At the PBEsol ΔSCF on HSE06 geometries level, a Zr atom (bonded to 1 F at 2.13 Å and 6 O at 2.13 to 2.34 Å; bonded to the added F; 1.6 Å into the orthorhombic Hf0.5Zr0.5O2 from the interface) at an O vacancy with added F (charge 0; spin moment 1 μB; 0.7 Å into the orthorhombic Hf0.5Zr0.5O2 from the interface) in a stack of o-phase Hf0.5Zr0.5O2(100) on an amorphous SiO2 layer (remark: atoms' shifts narrowly missed their lab check; one small model of the interface; the alloy is an ordered stand-in; the mean of any spin-split line) shows a Zr 3d core-level shift vs. the average line in pristine orthorhombic Hf0.5Zr0.5O2 of -1.16 eV.
According to r²SCAN, a Zn atom (bonded to 5 O; 3.96 Å from the defect) at an O vacancy (charge +2; the missing O was bonded to 4 Zn; nearest metals Zn at 1.9 Å, Zn at 2.0 Å, Zn at 2.1 Å, Zn at 2.9 Å and Zn at 3.3 Å) in amorphous InZnO_x (In/Zn = 1/5) (remark: not checked against measurements; a learned potential made the glass; without the cell's charged background, about 0.2 eV higher per unit of positive charge; with the core hole its sign may differ) has an initial-state zinc 1s core-electron binding energy minus its mean value in the film without defects of -0.45 eV and an initial-state ΔBE(Zn 1s) vs. the same atom without the defect of -0.12 eV.
At the r²SCAN level, a cadmium dopant on a germanium site in argutite (GeO2) (in its lowest form at each charge) (remark: the supercell may bias an open shell's anisotropy; not checked against measurements) shows a strain derivative of the formation energy in charge state 0 under tensile biaxial strain in the (001) plane of -148 meV/% and a ∂E_form/∂ε for [100] uniaxial loading with free lateral relaxation, tensile strain positive, charge 0 of -39 meV/%.
At the r²SCAN-D4/SMD//B3LYP-D4 level, the aqueous reaction between SiF3(N(CH3)2) and H2O yielding CH3(NHCH3) plus SiF3(OH) (undissociated molecules at 1 mol/L in pure water, no explicit solvent) (remark: checked against only a few measurements) shows a G(products) − G(reactants) at 25 °C of -52.1 kJ mol⁻¹.
At the transition-state theory on RPBE level, a single Fe adatom at a close-packed step of fcc Co(100) (remark: the same calculation in r2SCAN+rVV10 missed its lab check on barriers; the prefactor is assumed, and may be tenfold off) shows an exchange rate per path for step descent at 25 °C of 1.1 s⁻¹, an exchange rate per path for step descent at 100 °C of 350 s⁻¹, an exchange rate per path for step descent at 250 °C of 250000 s⁻¹ and an exchange rate per path for step descent at 400 °C of 9.5e+06 s⁻¹.
At the r²SCAN level, a scandium dopant on a tungsten site in cubic tungsten nitride WN (Pm-3m, No. 221) (remark: not checked against measurements) shows a solution energy of Sc relative to bulk Sc and bulk W of -0.82 eV.
At the HSE06-D3(BJ)//r²SCAN+rVV10 with a ωB97M-V cluster correction level, the etch step (*Ge)2(*GeH)Ge(OH) + HF(g) → (*Ge)(*GeH)GeF(OH) + *GeH (HF breaking the Ge-Ge back bond) on dimerized Ge(100)-(2×1) with one OH at the same end of every dimer in the row and one H at the opposite end (at the Ge that starts bonded to O at 1.80, Ge at 2.44, Ge at 2.45 and Ge at 2.52 Å, whose 2.44 Å bond breaks, 1.28 nm² cell) (remark: r2SCAN+rVV10 missed its lab check on barriers) shows a barrier height ΔE‡ above the adsorbed pre-reaction complex of 2.01 eV, a transition-state energy relative to the separated reactants of 1.27 eV and a reverse barrier height of 1.31 eV.
At the GGA-PBEsol level, P on the Ir site at the coincidence interface between IrAl(110) and Ta-terminated TaN(0001) in the WC structure (one solute atom per 1.14 nm², matched at 9:16 surface cells, rotated by 5.9°, TaN strained by -0.4% and -4.2%) (remark: the same calculation in r2SCAN missed its lab check; an idealized interface, with no sites tried inside the TaN; the conductor would break within itself first) shows a solute-induced change in the work of separation per solute atom in the Rice-Wang model, solute on the IrAl side after fracture (negative = embrittling) of -0.17 eV.